First-principles data

the reaction Sc(acac)2* → Sc(acac)* + acac* on Sc/Si-terminated ScSi(010) (axes c < a < b), acac: acetylacetonate; harmonic transition-state theory on RPBE//rev-vdW-DF2 (remark: the program warned about an electronic state; only an estimate, as no saddle converged); log10(k_1/s⁻¹), forward step, T = 200 °C: -7.0; log10(k_1/s⁻¹), forward step, T = 300 °C: -3.5; log10(k_1/s⁻¹), forward step, T = 400 °C: -1.0; log10 k_b (s⁻¹ per site, unit coverages) at 300 °C: 10.6